First-principles data

At the PBEsol+DMFT level, Hf3MoCN3 (Pm-3m) shows a calculated band gap of 0.00 eV.

At the AK13 level, Ge₃TiO₈ (#47) shows a calculated band gap of 1.94 eV.

At the HISS level, Al₂Cd₃Te₆ (#146) shows a calculated band gap of 2.48 eV.

At the PBEsol+SOC level, W₃Ti (#10) shows a calculated band gap of 0.00 eV.

At the r2SCAN+SOC level, YAg₂CsCl₆ (#148) shows a calculated band gap of 3.71 eV.

According to rMS-RPBEl, TaW2MoSi8 (Pmmm) has a calculated band gap of 0.00 eV.

At the HSE06 level, Sn3Pb3S2Se4 (C2) (-0.5% biaxial strain in the (010) plane) shows a calculated band gap of 0.29 eV.

At the M05-2X level, wurtzite-stannite CdCu₂SiS₄ shows a calculated band gap of 5.05 eV. In the lab, CdCu2SiS4 (Pmn21) shows a band gap of 2.45 eV (wurtz-stannite, 300 K, indirect).

At the mBJ level, YAuS2 (R-3m) shows a calculated band gap of 2.68 eV.

According to LDA, Ti₅Sc (#189) has a calculated band gap of 0.00 eV.

According to r2SCAN-L, Cd4SSe3 (Pm) has a calculated band gap of 0.95 eV.

At the r2SCAN+rVV10 level, VS2 (R-3m) (-1.6% biaxial strain in the (0001) plane) shows a calculated band gap of 0.00 eV.